DFT results

Compound	Space group	Theory	ΔEf [eV atom⁻¹]
MnNi₆Al	P4/mmm	r²SCAN	-0.3
LaNiGa	P2₁/c	r²SCAN	-0.6
Ti₂V₃C₄	C2/m	r²SCAN	-0.8
SrMo₂O₄	I4₁/amd	r²SCAN+U	-2.3
Li₃MoO₄	Pmmn	r²SCAN	-2.3
PbCdF₆	R-3	r²SCAN	-2.2
Sc₂V₂C₃	P4/mmm	r²SCAN	-0.4
ZnCoF6	R-3	r²SCAN	-2.1
SrRh₂H₇	I4/mmm	r²SCAN	-0.2
RhSnTe	P2₁/c	r²SCAN	-0.5
Tb₂NiGa₄Ge₂	I4/mmm	r²SCAN	-0.6
BiSiTe₃	P-31m	r²SCAN+rVV10	-0.2